DFT results

formula	symmetry	system	theory	remark	κ_lat(200 K) [W/mK]	κ_lat(400 K) [W/mK]	κ_lat(600 K) [W/mK]
cubic C	Fd-3m, cubic	substitutional Ba, defect charge +2, spin moment 2 μ_B, concentration 1·10²⁰ cm⁻³, neglecting scattering by free electrons and holes	r2SCAN + T-matrix and Boltzmann transport	this method missed its lab check on dopants that give free carriers; leaves out scattering by the defect's spin or reorientation	476	373	344